{"formula": "Y3Rh3Ga8", "sg": "Immm", "case": "r2SCAN structure, axes a < b < c", "xc": "DFT (r2SCAN)", "mean Fermi velocity [×10⁵ m/s]": 4.00}
{"formula": "CH3C(CH)OH* → CH3C(CH)O* + H* on Ru(10-15)", "xc": "r2SCAN+rVV10//rev-vdW-DF2", "remark": "the same calculation in rev-vdW-DF2 missed its lab check", "activation barrier from the adsorbed reactant [eV]": 0.55}
{"formula": "electron-impact ion-pair formation from gas-phase InH3(NH3) giving InH2(NH3)⁺ and H⁻", "xc": "r2SCAN-D4//ωB97X-D3(BJ)", "remark": "not checked against measurements", "thermochemical threshold energy at 0 K [eV]": 8.08}
{"formula": "amorphous Si3N4 surface with 4.3 NH2 nm⁻² and 4.3 NH nm⁻²", "case": "reaction N-H* + Ru(C6H6)(chd) → N-Ru(C6H6)(chd·H)* (Ru(C6H6)(chd) = (benzene)(1,3-cyclohexadiene)ruthenium) at a full inhibitor layer of acetylacetone (enol) (bound by Hacac + NH2* → C5H7O2* + NH3; 3.4 per nm²), less one molecule per cell,, in-plane cell area 1.16 nm²", "xc": "HSE06-D3(BJ)//r2SCAN+rVV10", "remark": "not checked against measurements; a spectator ligand has slipped on or left its metal; its edge-sharing tetrahedra may be unusually reactive; one patch of a glass that a learned potential made; the slab has a lower form", "reaction energy (from the separated reactants to the adsorbed products) [eV]": 1.43}
{"formula": "reactant complex of the gas-phase reaction Si(CH3)3(N(CH3)2) + SiH3OH → Si(CH3)3(OSiH3) + HN(CH3)2", "case": "singlet; second reactant: a molecular model of a lone silanol, in its smallest model; surface modeled: silica", "xc": "ωB97X-D3(BJ)", "Si-N distance (bond that the reaction breaks) [Å]": 1.76, "Si-N Mayer bond order (bond that the reaction breaks)": 0.93, "H-O distance (bond that the reaction breaks) [Å]": 0.99, "H-O Mayer bond order (bond that the reaction breaks)": 0.87, "Si-O distance (bond that the reaction forms) [Å]": 3.69, "Si-O Mayer bond order (bond that the reaction forms)": 0.00}
{"formula": "the gas-phase reaction Ca(NMe2)2 → Ca(NMe2) + NMe2", "xc": "a collision-limit estimate on CCSD(T)//PBE0-D3(BJ)", "remark": "not checked against measurements", "log10 of an upper bound on the high-pressure rate constant in s⁻¹ (200 °C)": -10.1, "log10 of an upper bound on the high-pressure rate constant in s⁻¹ (300 °C)": -5.0, "log10 of an upper bound on the high-pressure rate constant in s⁻¹ (400 °C)": -1.5}
{"formula": "reaction CHFCl2(g) + e⁻ → CHFCl⁻(g) + Cl(g)", "xc": "B2GP-PLYP-D3(BJ)//ωB97X-D3(BJ)", "remark": "not checked against measurements", "thermochemical threshold energy at 0 K [eV]": 2.27}
{"formula": "Mo(OH)Cl4 on β-Mo2N(001) with both Mo and N atoms in the terminating layer", "xc": "optB88-vdW//rev-vdW-DF2", "remark": "the same calculation in rev-vdW-DF2 missed its lab check", "formation energy (against Mo(s), HCl(g), H2O(g) and H2(g)) [eV]": -7.46}
{"formula": "Ti-substituted Hf site in an a-HfO2 layer stack contacted by TiN(001) electrodes", "case": "site coordinated to 1 N and 5 O, 2.1 Å from the electrode's surface plane at interface 1, 8.6×10¹³ cm⁻²", "xc": "DFT (PBEsol)", "remark": "one site in one model; only its sign was checked against measurements", "shift of the electron barrier (positive if the effective work function rises) [eV]": 0.12}
{"formula": "bare TiN(100) slab", "case": "reaction ZrCl4 → ZrCl3* + Cl* at a full inhibitor layer of butanethiol (bound by BuSH → C4H9S* + ½ H2; 5.6 per nm²), surface cell area 1.78 nm², p = 10 Pa", "xc": "transition-state theory on optB88-vdW//r2SCAN+rVV10", "remark": "not checked against measurements; from a constrained structure, not a true saddle; other bonds change too; the inhibitors move aside, over an unknown barrier; the reference layer relaxed to a lower form; the top may be a constrained point on the way into the layer; with estimated vibrations", "log10 of the net rate per site in s⁻¹, ignoring competing reactions (150 °C)": -32.3, "log10 of the net rate per site in s⁻¹, ignoring competing reactions (250 °C)": -26.1, "log10 of the net rate per site in s⁻¹, ignoring competing reactions (350 °C)": -21.9}
{"formula": "atomic N adsorbed on Mo(110), with half a layer of O in threefold hollows (2×1)", "case": "adsorbate loading of 0.89 per nm²", "xc": "r2SCAN+rVV10", "remark": "not checked against measurements", "adsorption energy (negative if bound) [eV]": -5.98, "adsorption energy (against half a free N2 molecule) [eV]": -1.19}
{"formula": "bimolecular surface step on Al/Ni-terminated NiAl(110) that takes Ni(tmeda)Cl2* + Al(C2H5)2* to Ni(tmeda)Cl* + Al(C2H5)2Cl*", "case": "tmeda: tetramethylethylenediamine", "xc": "RPBE//rev-vdW-DF2", "remark": "further bonds break past the saddle", "activation barrier from the separately adsorbed reactants [eV]": 0.51}
{"formula": "SiH3(NMe2) adsorbed on α-cristobalite SiO2(101) with 4.9 single silanols per nm²", "case": "undissociated, 0.61 molecules/nm²", "xc": "r2SCAN+rVV10", "deformation energy of the surface [eV]": 0.15, "deformation energy of the adsorbate [eV]": 0.04, "interaction energy of the deformed adsorbate and surface [eV]": -0.91, "nonlocal dispersion term of the adsorption energy [eV]": -0.25}
{"formula": "gas-phase dissociation RuCp(SiH3)(CO)2 → Ru(SiH3)(CO)2 + Cp", "xc": "B2GP-PLYP-D3(BJ)//ωB97X-D3(BJ)", "remark": "not checked against measurements", "bond dissociation energy at 0 K [eV]": 5.05}
{"formula": "(110) face of bare tungsten", "case": "ordered monolayer of the phosphonic acid C8H19O3P (R-PO(OH)2 → RPO3H* + ½ H2, R = octyl), Γ = 3.54 molecules nm⁻², 1/cell", "xc": "rev-vdW-DF2", "remark": "not checked against measurements", "reaction energy per molecule (from the uncoated surface and the gas, negative if favourable) [eV]": -3.26, "reaction energy per area (from the uncoated surface and the gas, negative if favourable) [eV/nm²]": -11.5, "work function of the uncoated surface [eV]": 5.06}
{"formula": "amorphous Ta2O5 with 4.7 OH/nm²", "case": "reaction SiMe2(NMe2)2 → SiMe2(NMe2)* + NMe2* (SiMe2(NMe2)2 = bis(dimethylamino)dimethylsilane), in-plane cell area 1.27 nm²", "xc": "optB88-vdW//r2SCAN+rVV10", "remark": "not checked against measurements; one patch of a glass that a learned potential made; the slab has a lower form", "reaction energy (from the separated reactants to the adsorbed products) [eV]": -1.71}
{"formula": "gaseous GeH2(PMe3)", "case": "name: dihydrido(trimethylphosphine)germanium", "xc": "ωB97M-V//ωB97X-D3(BJ)", "remark": "not checked against measurements; the ion is at best metastable; a dipole-bound anion wouldn't show in this basis", "adiabatic electron affinity (the anion is in loosely held pieces) [eV]": -0.13}
{"formula": "wurtzite GaN", "sg": "P63mc", "case": "Sn on Ga's site, charge +1", "xc": "r2SCAN + T-matrix", "remark": "not checked against measurements; the defect's scattering is probably a little low; a weak resonance can come from the cell's size", "resonant phonon-scattering frequency [THz]": 3.8}
{"formula": "amorphous InGaZnO4 of low density (4.75 g/cm³)", "case": "In atom (bonded to 6 O at 2.03 to 2.28 Å), defect-free, quenched sample 7", "xc": "LAK on r2SCAN geometries", "remark": "such values missed their lab check, which had only other elements; a learned potential made the glass", "quadrupole coupling C_Q of ¹¹⁵In [MHz]": -166}
{"formula": "one Ir atom on unsupported monolayer h-BN with a hole formed by removing one N and its three neighbours, its 6 rim atoms each bonded to one H", "xc": "rev-vdW-DF2 on r2SCAN+rVV10 geometries", "remark": "the same calculation in r2SCAN+rVV10 missed its lab check", "energy relative to the free atom (at the transition state for passing through) [eV]": -0.74, "energy relative to an adatom on the pristine sheet (at the transition state for passing through) [eV]": 0.25}
{"formula": "reaction NH3* + Br* → NH2* + HBr* on Si-terminated C54-TiSi2(111)", "xc": "r2SCAN+rVV10//rev-vdW-DF2", "remark": "not checked against measurements", "reaction energy (each species adsorbed separately) [eV]": 0.89}
{"formula": "Σ39 (752)[-111] symmetric tilt grain boundary in bcc Nb", "xc": "DFT (r2SCAN)", "shortest Nb-Nb distance [Å]": 2.52}
{"formula": "gaseous VO2F", "case": "name: fluorodioxovanadium", "xc": "B2GP-PLYP-D3(BJ)//ωB97X-D3(BJ)", "remark": "not checked against measurements", "vertical electron affinity [eV]": 1.81, "adiabatic electron affinity [eV]": 2.24}
{"formula": "the aqueous cleavage of the Ge-O bond of Ge(OH)3-OSi(OH)3 (a cluster model of SiGe's oxide) by HF2⁻", "case": "3 further explicit waters, etchant at 1 mol/L, an alternative to the lowest path found, associative path", "xc": "r2SCAN-D4/SMD//B3LYP-D4", "remark": "this method missed its lab check; the vibrations don't confirm a saddle", "Gibbs energy barrier at 25 °C (largest rise from the reactants or any minimum reached first) [kJ/mol]": 34.6}